{"compound": "rock-salt BaSe", "space_group": "Fm-3m", "experimental value": "smallest direct gap = 3.66 eV (NaCl structure, 2 K, at X)", "method": "PBE+D3", "calculated direct band gap [eV]": 2.174}
{"compound": "ordered In0.8Al0.2P0.4As0.6", "space_group": "R3m", "method": "PBE", "remark": "doubtful: the gap is so narrow that the bands may be crossed or inverted", "calculated direct band gap [eV]": 0.045}